YScAlN3 (P3m1), (11-20) surface, 8.0 Å film | DFT (PBEsol) | E_vac − E_CBM 2.52 eV
ferroelectric NbLiO₃ (R3c), (11-20) facet, 7.7 Å film | DFT (PBEsol) | E_vac − E_CBM 4.53 eV; vs experimental value: NbLiO3 (R3c): electron affinity = 1.5 eV
YCI, sheet | revPBE | density of states within about 0.4 eV of the Fermi energy 0.241 states/eV per atom
In2BP2As (I-4m2), neutral As-on-B antisite, 30-atom cell, from the pure elements | DFT (PBEsol) | energy of formation -1.07 eV
NbN, (10-10)-oriented slab, about 8 Å thick, with In for the outermost Nb | DFT (PBE) | average nearest-neighbour interatomic distance 2.195 angstrom | geometric thickness (center to center of the outermost atoms) 8.168 angstrom | shortest interatomic distance between a substituted site and the remainder of the film 2.661 angstrom
Ti₅TlSe₈ (C2/m), neutral Tl self-interstitial, 28-atom cell | DFT (PBE) | density of states within about 0.4 eV of the Fermi energy 0.669 states/eV per atom
Pb₂K₂Si₂O₇ (P-3), (10-10) facet, 9.9 Å film | DFT (PBE) | average nearest-neighbour interatomic distance 1.904 angstrom | z_max − z_min of the slab's atomic positions 8.701 angstrom | shortest interatomic distance 1.644 angstrom
SnSi₁₁ (Pmm2) | PET-MAD-S 1.6 (machine-learned potential) | V/N 21.2 Å³/atom
CdO (Fm-3m), (110) surface, 8.3 Å film | r2SCAN meta-GGA | vacuum work function 4.91 eV
Al₂NiCo (Pmma), (100) facet, 4.0 Å film | DFT (PBE) | vacuum work function 4.85 eV
Na₂PS₃ (C2/m) | DFT (PBEsol) | shortest interatomic distance 2.031 angstrom
Hf2WTiC4 (C2/m) | MACE-MPA-0 (machine-learned potential) | wavenumber of the lowest-lying optical phonon at the Brillouin zone centre (negative if imaginary) 84.02 cm^-1
Sn₈AuPd (C222) | r2SCAN meta-GGA | formation enthalpy -0.06 eV/atom
ZrHfO4 (Pmmn) | MACE-MPA-0 (machine-learned potential) | V/N 11.5 Å³/atom
MoWS₃Se (Pm), 2D form, 2 layers | LAK (remark: doubtful) | ionization potential 5.85 eV
Fe3Sn (P63/mmc), (0001) surface, 4.3 Å film | r2SCAN meta-GGA | vacuum work function 4.57 eV
In2AlGaSb4 (I-42m) | PBE+D3(BJ) | V/N 32.1 Å³/atom
spinel Si₂GeN₄ | DFT (PBEsol) | V/N 8.8 Å³/atom
Mo₄Se₃STe₄, 2D form | DFT-LDA (remark: doubtful: it includes the strain energy of another functional's geometry) | ΔE_mix vs. isostructural 2D MoSTe and 2D MoSeTe -2.207 meV atom⁻¹
TiO₂, (110)-oriented slab, about 10 Å thick, with S for the outermost O | r2SCAN meta-GGA | density of states within about 0.2 eV of the Fermi energy 0.120 states/eV per atom | electron spin polarization in an energy window around EF 34.06 % | max. atomic spin moment ms 0.217 Bohr magnetons
Lu₂Si₄TaNbO₁₆ (P-4m2) | DFT (PBE) | enthalpy of mixing ΔH_mix from the I-4m2 end members LuSi₂NbO₈ and LuSi₂TaO₈ 0.008 meV atom⁻¹ | hole effective mass (harmonic mean over directions) 2.507 m_e
lonsdaleite (C) (P63/mmc), (0001) surface, 6.2 Å film, hydrogen-capped | HSE06@PBE | E_vac − E_CBM 0.76 eV
Ga2AlP3 (P3m1), Sn substituting for Ga (site 1 of 2), 1 in 8 | DFT (PBEsol) | calculated width of the largest electronic gap close to EF 1.249 eV | calculated energy of the lowest unoccupied state relative to the highest occupied state 0.000 eV
AlGaB₂N₄ (Cm), (010) facet, 5.7 Å film | HSE06@PBE (remark: doubtful: differences from other cells or methods may come from unequal k-meshes, smearings or other settings) | ionization potential 6.26 eV
Mg₆SiGe₂ (Immm) | HSE06@PBE | calculated band gap Eg 0.52 eV
ZnCdSiO₄ (I2₁2₁2₁) | DFT (PBEsol) | V/N 12.5 Å³/atom
AlGaIn₃As₅ (R3m) | MACE-MPA-0 (machine-learned potential) | formation enthalpy -0.28 eV/atom
ordered CaSe₀.₅Te₀.₅ (R3m), (11-20) facet, 9.5 Å film | WC | E_vac − E_CBM 2.76 eV
monoclinic CoGe (C2/m), (100) surface, 17.0 Å film | DFT (PBEsol) | surface energy 2.02 J m-2
TiMg₂GeO₆ (R3), neutral missing Ti atom, 40-atom cell, from the pure elements | PET-OMat-S (machine-learned potential) | energy of formation 14.38 eV
W2CoNi (Pmmm), (110) surface, 8.6 Å film | AM05 | vacuum work function 4.77 eV
nickeline (NiAs), (11-20) facet, 7.3 Å film | r2SCAN meta-GGA | vacuum work function 5.08 eV